DFT results

r2SCAN gives wurtzite AlN co-doped with Ca (4.17% of cation sites) and Si (4.17% of cation sites) (no applied stress, one SQS realization with cell contents Al44Ca2Si2N48) (remark: the same calculation in r2SCAN+rVV10 missed its lab check) an ordinary component of the high-frequency dielectric tensor, E ⊥ c of 4.25 and an εzz^∞ (z ∥ c) of 4.42.
r2SCAN predicts that wz-GaN with Sc on 25% of all cation sites, added plane by plane to adjacent (0001) layers (fully relaxed Ga36Sc12N48 supercell) (remark: the same calculation in r2SCAN+rVV10 missed its lab check) has an ordinary component of the high-frequency dielectric tensor, E ⊥ c of 5.79 and an εzz^∞ (z ∥ c) of 5.71.
r2SCAN+rVV10 gives wurtzite AlN co-doped with Mg (12.5% of cation sites) and Sn (12.5% of cation sites) (no applied stress, one SQS realization with cell contents Al36Mg6Sn6N48) (remark: this method missed its lab check) an ordinary component of the high-frequency dielectric tensor, E ⊥ c of 4.58 and an εzz^∞ (z ∥ c) of 4.83.
r2SCAN+rVV10 predicts that La-doped wurtzite Al0.75Sc0.25N with La on 8.33% of cation sites ((0001)-oriented film at -2% biaxial strain, single Al32Sc12La4N48 special quasirandom structure) (remark: this method missed its lab check) has an ordinary component of the high-frequency dielectric tensor, E ⊥ c of 5.28 and an εzz^∞ (z ∥ c) of 5.42.